Computed values

Sc$_{2}$InIrO$_{8}$ in Cmmm by DFT (r2SCAN) → electrons per atom (filled shells, Ir 5d) 5.8, band centre from the Fermi level (filled shells, Ir 5d) -5.71 eV, electrons per atom (filled shells, O 2p) 4.8, band centre from the Fermi level (filled shells, O 2p) -2.83 eV
LiYbAs in Pnma by DFT (r2SCAN) → resistivity times mean free path along worst axis 403 ×10⁻¹⁶ Ω m²
CeScSi-type GdTiGe by DFT (r2SCAN) → shear modulus 57.0 GPa, Young's modulus 141 GPa, Poisson ratio 0.23, density 7.15 g/cm³, hydrostatic bulk modulus 88.1 GPa, universal anisotropy index 0.46
L10 Ni2FeGa in I4/mmm by DFT (r2SCAN) → site moments (Ni) 0.60 μB, site moments (Fe) 3.11 μB
Mg$_{6}$Ni$_{16}$Ge$_{7}$ in Fm$\bar{3}$m by DFT (r2SCAN) (remark: metallic, and in good metals electrons carry most of the heat) → bulk over shear modulus 2.28, longitudinal sound speed 5.79 km/s, transverse sound speed 3.04 km/s, mean sound speed 3.40 km/s, Debye temperature 432 K, minimum lattice thermal conductivity 1.2 W/(m K)
Ti4AsTe5 in C2/m by DFT (r2SCAN) → mean Bader charge (Ti) 1.45 e, mean Bader charge (As) -1.70 e, mean Bader charge (Te) -0.82 e
Sc2Zn2Ga in Cmmm by DFT (r2SCAN) → mean Bader basin volume (Sc) 12.2 Å³, mean Bader basin volume (Zn) 19.3 Å³, mean Bader basin volume (Ga) 25.4 Å³
alpha-Po by r2SCAN+rVV10 (remark: metallic, and in good metals electrons carry most of the heat) → bulk over shear modulus 5.88, longitudinal sound speed 2.61 km/s, transverse sound speed 0.97 km/s, mean sound speed 1.10 km/s, Debye temperature 99 K, minimum lattice thermal conductivity 0.23 W/(m K)
Ca2Cu7Ga3 in P2/m by DFT (r2SCAN) → unscreened plasma energy of free electrons 6.17 eV, least unscreened plasma energy over polarisations 5.08 eV, lowest plasmon 12.86 eV, plasmonic quality −ε1/ε2 at 633 nm 1.5, sunlight absorbed by an opaque piece 26 %, daylight through a 10 nm film 44 %
Ba2AgAl2 in C2/c by DFT (r2SCAN) → states at the Fermi level 0.54 per eV per atom
BaSr8 in C2/m by DFT (r2SCAN) → bulk modulus 11 GPa
Hf$_{2}$ZrBi in P4/mmm by DFT (r2SCAN) → nearest neighbours (Hf–Bi) 3.11 Å, nearest neighbours (Hf–Zr) 3.11 Å